orthorhombic WNb₃C₄ (Fmm2, #42)
functional: PBEsol+DMFT
largest lasting moment of a d shell in the paramagnet: 0.090 μB
largest instantaneous moment of a d shell: 1.655 μB
mass enhancement of the quasiparticles: 1.055

orthorhombic MoTa₇ (Cmmm, #65), Hf_Ta center (next to 8 Ta), Hf doping level: 14.3%
functional: PBEsol+DMFT
largest lasting moment of a d shell in the paramagnet: 0.081 μB
largest instantaneous moment of a d shell: 1.713 μB

hexagonal C40 TiSi₂(11-20) surface, 3.9-Å-thick slab
functional: PBEsol+DMFT
largest lasting moment of a d shell in the paramagnet: 0.225 μB
largest instantaneous moment of a d shell: 1.661 μB
mass enhancement of the quasiparticles: 1.172

monoclinic CuNi₃ (C2/m, #12)
functional: PBEsol+DMFT
largest lasting moment of a d shell in the paramagnet: 0.315 μB
largest instantaneous moment of a d shell: 1.023 μB
mass enhancement of the quasiparticles: 2.213